First-principles data

zincite (ZnO), Li–Ag defect pair (Li(i)–Ag(Zn)), charge +1, spin 1/2, about Cs symmetry, nucleus: Ag with 4 O at 2.03 to 2.38 Å and 1 Li at 2.60 Å, part of the defect and with the most spin | PBEsol on HSE06 geometries (remark: transition-metal guests' couplings missed their lab check; the orbital term is left out, and may be large) | a_iso(¹⁰⁷Ag) -78.3 MHz | anisotropic ¹⁰⁷Ag hyperfine constant b (A∥ = a + 2b) -16.8 MHz